First-principles data

KAgSn3 (space group I4mm, No. 107)
functional: r2SCAN meta-GGA
magnetization M: 0.0 μB/atom

K2PtS2 (space group Immm), temperature: 600, bands: hse06, carriers: electrons, doping: 19
functional: perturbation theory (r2SCAN)
ε∞ used in AMSET: 5.0

Sr4GaSi3 (space group Pmm2, No. 25)
functional: r2SCAN+rVV10
mean atomic volume: 28 Å³ per atom

PdBi (space group P63/mmc, No. 194)
functional: Meep, on r2SCAN
wire-grid polarizer extinction ratio at 248 nm: 17.8 dB
optical transmission through the wire-grid polarizer (WGP) at 248 nm: 42 %

chalcopyrite CdSnP2 (space group I-42d, No. 122)
functional: Boltzmann equation in r2SCAN
off-diagonal share of the lattice thermal conductivity at 300 K from r2SCAN Boltzmann transport: 0.60 %
r2SCAN Boltzmann-transport lattice thermal conductivity anisotropy (highest/lowest direction) at 300 K: 1.04
300 K lattice thermal conductivity (LTC) in the lowest-κ direction from r2SCAN Boltzmann transport calculations: 16.93 W/(m·K)
⟨Γ/ω⟩ (phonon BTE, r2SCAN, 300 K): 0.48 %
directionally averaged lattice contribution to the thermal conductivity at 300 K (DFT, r2SCAN): 17.17 W/(m·K)
measured: thermal conductivity = 14 W/(m K) (chalcopyrite, 300 K)

Pt5Au4 (space group I4/mmm, No. 139)
functional: the Boltzmann equation for a metal (on r2SCAN's electron-phonon coupling, with PBEsol's spin-orbit correction)
electronic mean free path ℓ at T = 300 K: 10.7 nm
intrinsic (phonon-limited) resistivity ρ at 300 K: 11.87 micro-ohm cm
r2SCAN resistivity of a square wire of width 8 nm at 300 K, including any spin-orbit correction: 23.0 micro-ohm cm
Drude relaxation time at 300 K (r2SCAN, with any spin-orbit correction): 17.5 fs
resistivity anisotropy ρ_max/ρ_min (r2SCAN, with any spin-orbit correction): 1.31
lowest principal value of ρe-ph at 300 K from r2SCAN with any correction for spin-orbit interaction: 9.99 micro-ohm cm

anti-K2NiF4-type Ca4P2O(101) surface
functional: r2SCAN+rVV10
E_surf: 0.9 J m⁻²

ZnAl2Se2S2 (space group C2, No. 5)
functional: Boltzmann equation in r2SCAN+rVV10
off-diagonal share of the lattice thermal conductivity at 300 K from r2SCAN Boltzmann transport: 0.00 %
r2SCAN Boltzmann-transport lattice thermal conductivity anisotropy (highest/lowest direction) at 300 K: 1.25
300 K lattice thermal conductivity (LTC) in the lowest-κ direction from r2SCAN Boltzmann transport calculations: 9.64 W/(m·K)
⟨Γ/ω⟩ (phonon BTE, r2SCAN, 300 K): 0.80 %
r2SCAN BTE lattice thermal conductivity at 300 K, averaged over x, y and z: 10.83 W/(m·K)

Mg5Tl2 (space group Ibam, No. 72)
functional: Eliashberg theory (on r2SCAN's linear response, with PBEsol's spin-orbit correction)
electronic heat capacity coefficient calculated with r2SCAN, after any correction for spin-orbit interaction: 7.90 mJ/(mol K²)
anisotropic Eliashberg Tc (r2SCAN, with any spin-orbit correction): 0.4 K
λe-ph: 0.46
superconducting Tc within the isotropic approximation to Eliashberg theory: 0.4 K
clean-limit λL (r2SCAN, SOC-corrected where applicable): 50 nm
clean-limit coherence length (r2SCAN, with any SOC correction): 1876 nm

TiTaN (space group P4/nmm, No. 129), spin-orbit: if heavy
functional: Ziman's formula (on r2SCAN's electron-phonon coupling, with PBEsol's spin-orbit correction)
temperature coefficient of the phonon-limited resistivity at 300 K (r2SCAN, with any spin-orbit correction): 0.415 % per K

ordered Mg0.5Hg0.5SiP2 (space group I-4, No. 82)
functional: strained cells' levels (r2SCAN, without spin-orbit coupling)
hole deformation potential: 1.4 eV

LaY3S6 (space group R-3, No. 148)
functional: r2SCAN+rVV10
ΔHf: -2.4 eV/atom

NaBaLaWO6 (space group Pnnn, No. 48)
functional: r2SCAN meta-GGA
magnetization M: 0.0 μB/atom

CrB-type ZrPt
functional: Meep, on r2SCAN
WGP extinction ratio at λ = 365 nm: 29.6 dB
wire-grid pass-axis transmission (365 nm): 65 %

MgZnSnO4 (space group Imma, No. 74)
functional: r2SCAN meta-GGA
lattice thermal conductivity along the most conductive direction at 300 K (BTE, r2SCAN): 24.04 W/(m·K)

AlTi3N2 (space group P63/mmc, No. 194)
functional: r2SCAN+DMFT at 600 K, paramagnetic, with an assumed rate for phonons
remark: with mostly assumed scattering
ρ_DMFT(600 K): 96 micro-ohm cm
DMFT Seebeck coefficient at 600 K: 7.3 uV/K